With r²SCAN+rVV10, we obtain for magnesium-doped wurtzite ZnO (16.7% of cation sites) ((0001) film, equibiaxial strain +3%, one SQS realization, cell contents Zn40Mg8O48) an average Born effective charge of Zn perpendicular to the c axis of 2.09 e, an average Born effective charge of Zn along the c axis of 2.10 e, an average Born effective charge of Mg perpendicular to the c axis of 1.90 e, an average Born effective charge of Mg along the c axis of 2.03 e, an average Born effective charge of O perpendicular to the c axis of -2.06 e and an average Born effective charge of O along the c axis of -2.09 e.

Calculations on beryllium-doped wurtzite ZnO (8.33% of cation sites) ((0001) film, equibiaxial strain +2%, one SQS realization, cell contents Zn44Be4O48) with r²SCAN+rVV10 yield an average Born effective charge of Zn perpendicular to the c axis of 2.09 e, an average Born effective charge of Zn along the c axis of 2.12 e, an average Born effective charge of Be perpendicular to the c axis of 1.99 e, an average Born effective charge of Be along the c axis of 1.97 e, an average Born effective charge of O perpendicular to the c axis of -2.08 e and an average Born effective charge of O along the c axis of -2.11 e.

Calculations on calcium-doped wurtzite Zn0.67Mg0.33O (8.33% of cation sites) (stress-free, Zn28Mg16Ca4O48 SQS supercell, one configuration) with r²SCAN+rVV10 yield an average Born effective charge of Zn perpendicular to the c axis of 2.01 e, an average Born effective charge of Zn along the c axis of 2.04 e, an average Born effective charge of Mg perpendicular to the c axis of 1.88 e, an average Born effective charge of Mg along the c axis of 1.96 e, an average Born effective charge of Ca perpendicular to the c axis of 2.22 e and an average Born effective charge of Ca along the c axis of 2.29 e.

Calculations on cadmium-doped wurtzite ZnO (25% of cation sites) (stress-free, Zn36Cd12O48 SQS supercell, one configuration) with r²SCAN+rVV10 yield an average Born effective charge of Zn perpendicular to the c axis of 2.14 e, an average Born effective charge of Zn along the c axis of 2.16 e, an average Born effective charge of Cd perpendicular to the c axis of 2.23 e, an average Born effective charge of Cd along the c axis of 2.28 e, an average Born effective charge of O perpendicular to the c axis of -2.16 e and an average Born effective charge of O along the c axis of -2.19 e.